rev-vdW-DF2 run on adsorbed cyclo-C(CH3)CH2CH2CH2CH on the (111) surface of platinum finished: shortest adsorbate-to-substrate C–Pt bond distance = 2.12 Å, longest C–C bond in the adsorbed species = 1.54 Å